Calculated properties

r2SCAN meta-GGA gives the (100) Pd2Au3Ag surface (C2/m) (9.3 Å thick) a density of states within about 0.2 eV of the Fermi level of 0.335 states/eV per atom. DFT (PBEsol) gives the (010) CoPtCu5 surface (Cm) (5.2 Å thick) a density of states within about 0.2 eV of the Fermi level of 0.678 states/eV per atom, a spin polarisation near the Fermi level of -52.53 % and a largest spin moment on one atom of 1.791 μB. DFT (PBEsol) gives the (11-20) hexagonal close-packed rhodium metal surface (5.5 Å thick) a density of states within about 0.2 eV of the Fermi level of 2.108 states/eV per atom. DFT (PBE) predicts that the (0001) C40 tantalum disilicide surface (4.4 Å thick) has a density of states within about 0.2 eV of the Fermi level of 0.609 states/eV per atom. PBE+D3(BJ) predicts that Sb2Te3 (antimony(III) telluride) (Immm) has a density of states within about 0.2 eV of the Fermi level of 0.652 states/eV per atom. LDA (VWN) gives the (001) rock-salt titanium nitride surface (Fm-3m) (10.6 Å thick) a density of states within about 0.2 eV of the Fermi level of 0.439 states/eV per atom. DFT (PBE) predicts that the (11-20) VTaC2 surface (R-3m) (6.2 Å thick) has a density of states within about 0.2 eV of the Fermi level of 0.563 states/eV per atom. DFT-LDA gives the (110) Pt2CdZn surface (P4/mmm) (6.1 Å thick) a density of states within about 0.2 eV of the Fermi level of 0.283 states/eV per atom.